{"formula": "SrSn2Se3", "sg": "Immm", "case": "-1.2% uniaxial strain along [010]", "xc": "PET-OMAD-S (machine-learned potential)", "total energy per atom referenced to zero strain [meV/atom]": 1.585, "uniaxial stress (tension positive) [GPa]": -1.554}
{"formula": "alpha-gallium(III) oxide", "case": "-1.2% (101̄0) biaxial strain", "xc": "PBEsol", "total energy per atom referenced to zero strain [meV/atom]": 3.460, "mean in-plane stress σ_∥ (positive = tensile) [GPa]": -4.486}
{"formula": "YAP (yttrium orthoaluminate)", "case": "+0.5% (001) biaxial strain", "xc": "PET-MAD-S 1.6 (machine-learned potential)", "total energy per atom referenced to zero strain [meV/atom]": 0.584, "mean in-plane stress σ_∥ (positive = tensile) [GPa]": 1.823}
{"formula": "Ir₂SbAsS₂", "sg": "#4", "case": "sheared by +4.5% between the [100] and [010] axes", "xc": "PET-OMAD-S (machine-learned potential)", "total energy per atom referenced to zero strain [meV/atom]": 8.652, "shearing stress [GPa]": 3.614}